Calculated properties

Compound	Space group	Case	Method	Remark	Result
chernovite (YAsO₄)	-	-	a fit to the RPA's screening (on r2SCAN's bands)	-	screening parameter μ 1.41 Å⁻¹
ZrMn₄Si₂(3 1 0) slab	P4₂/mnm, tetragonal	-	r2SCAN	-	workfunction 4.31 eV
Cr₂RuS₅	P2₁/c, monoclinic	-	r2SCAN+rVV10	-	maximum magnetic moment on an individual atom 2.54 μB; μ_0M_s 0.00 T; ferromagnetic stabilization energy relative to the lowest competing magnetic order -10 meV per magnetic atom
FrRb₂As	Fm3̄m, cubic	-	r2SCAN	-	E_form -0.36 eV/atom
InSnTe	R3̄m, rhombohedral	-	r2SCAN+rVV10	-	V/N 35.8 Å³ per atom
Ni9Sn	Cmmm	u: 4.0, double counting: fixed, bands: pbesol, kelvin: 600	PBEsol+DMFT at 600 K with U = 4 eV and a fixed double counting, paramagnetic	-	DMFT gap in the paramagnetic phase 0.0 eV; DMFT quasiparticle mass enhancement m*/mb 1.36; Sommerfeld constant per formula unit calculated within DMFT 81.1 mJ/(mol K²); largest long-time local moment (z component, paramagnetic DMFT) 0.27 μB; largest DMFT instantaneous local moment m_inst along the spin quantisation axis 1.06 μB
Y₂Mn₃Si	R3̄m, rhombohedral	-	r2SCAN	-	crystal density 5.37 g/cc; formation energy with respect to competing phases 107 meV atom⁻¹; cohesive energy Ec 4.06 eV/atom; density of states at the Fermi energy 0.61 per eV per atom
Na12Co4O(CO3)8Cl3	P-1	-	r2SCAN+U	the magnetic order is undecided	net magnetic moment μ 0.10 μB/atom